crystal  symmetry  system  theory  energy of formation [eV per atom]  experiment
UZr3Tc4  Pmmm  -  DFT (r2SCAN)  -0.39  -
MgInAlS4  I-4  -  r2SCAN+rVV10  -1.20  -
Ba2O(SO4)  Ibam  -  DFT (r2SCAN)  -2.37  -
Y2Ga2SnGe2O12  P-1  no spin  r2SCAN+U+rVV10  -2.52  -
LaNiO2(O2)  P-1  -  r2SCAN+U  -1.90  -
Sc2Se2S  C2/m  -  r2SCAN+rVV10  -2.05  -
Ge4Te3Se  P2/c  -  r2SCAN+rVV10  -0.05  -
LiMnAlF6  P321  -  r2SCAN+rVV10  -3.46  -
Li3V5O8  R-3m  -  DFT (r2SCAN)  -2.50  -
Li4Fe3GaO8  R-3m  -  DFT (r2SCAN)  -1.94  -
Ge2SeS  R3m  -  rev-vdW-DF2  -0.27  -
MnFe8  I4/mmm  -  DFT (r2SCAN)  0.05  -
Sr3(AsO4)2  R-3m  -  hybrid DFT (HSE06)  -2.37  formation enthalpy = -3317.1 kJ/mol, or -2.6446 eV/atom (298 K)
AsSe2  C2  -  DFT (r2SCAN)  -0.10  -
Gd3InO6  R-3  -  DFT (r2SCAN)  -3.25  -
Pt2CuAl  P4/mmm  -  DFT (r2SCAN)  -0.75  -